Calculated properties

## WMoTe$_4$, 2D slab
PBE results
D(E) averaged from about 0.2 eV below to about 0.2 eV above E$_F$: 0.185 states/eV per atom

## lead iron tantalate (Pb$_2$FeTaO$_6$) (P4/mmm)
PBE results
volume: 13 Å^3/atom

## TiHf$_2$NbSi$_4$ (Pmmm)
PBE results
remark: doubtful: it includes the strain energy of another functional's geometry
formation enthalpy: -0.4 eV/atom

## CuMgSe$_2$ (R3m), uniaxially strained by +1% along [0001]
PBEsol results
average lateral strain: -0.365 %